r2SCAN meta-GGA gives a cubic LaYRuCu(1 1 0) slab [No. 216] (9.8 Å thick film) a work function of 2.89 eV.
DFT (PBEsol) gives a tetragonal Co$_{4}$PtNi$_{4}$(1 1 0) slab [No. 139] (15.9 Å thick film) a work function of 4.98 eV.
DFT (PBEsol) predicts that Si at the P position in a sheet of MgPSe$_{3}$ (x_Si = 7.14%) has a work function of 6.04 eV.
rVV10 gives a two-dimensional crystal of tetragonal Ta$_{2}$S [No. 129] (2-layer slab) a work function of 4.02 eV.
DFT (PBEsol) predicts that Cl substituting for Se (site 1 of 8) in a sheet of Hf3Ti2Se8Te2 (1 in 16) has a work function of 5.02 eV.
EV93 predicts that a (101)-cut slab of MgSc$_{4}$Ag (thickness ≈ 13 Å, Zr substituted for the outermost Sc) has a work function of 3.04 eV.
r2SCAN meta-GGA predicts that a tetragonal NiAg$_{2}$Zn$_{5}$(1 0 0) slab [No. 139] (8.0 Å thick film) has a work function of 4.22 eV.
r2SCAN meta-GGA predicts that a tetragonal Ti$_{3}$Fe$_{2}$Al(1 0 1) slab [No. 123] (11.1 Å thick film) has a work function of 3.77 eV.
r2SCAN meta-GGA predicts that a hexagonal Zr$_{3}$Ru$_{2}$NiGa$_{3}$(10-10) slab [No. 189] (18.4 Å thick film) has a work function of 3.95 eV.
vdW-DF-cx predicts that a tetragonal MgPtGa$_{3}$(1 0 0) slab [No. 107] (7.6 Å thick film) has a work function of 3.89 eV.
TM gives In at the Sn position in a sheet of HfSn$_{2}$S$_{6}$ (sublattice concentration 1/8) a work function of 6.92 eV.
BEEF-vdW predicts that an orthorhombic BaMg$_{2}$Au(0 0 1) slab [No. 63] (8.4 Å thick film) has a work function of 3.34 eV.
HSE06 hybrid DFT gives a (010)-cut slab of AuSn$_{4}$ (thickness ≈ 12 Å, In substituted for the outermost Sn) (remark: doubtful) a work function of 3.88 eV.
HSE06 hybrid DFT gives a tetragonal LuMn$_{2}$Ge$_{2}$(1 0 0) slab [No. 139] (5.8 Å thick film) (remark: doubtful) a work function of 4.19 eV.
OFR2 predicts that a rhombohedral Au$_{3}$ZnSn$_{3}$(11-20) slab [No. 148] (7.9 Å thick film) has a work function of 4.28 eV.
r2SCAN meta-GGA predicts that an orthorhombic La$_{3}$NiSi$_{3}$(0 1 0) slab [No. 44] (4.3 Å thick film) has a work function of 2.86 eV.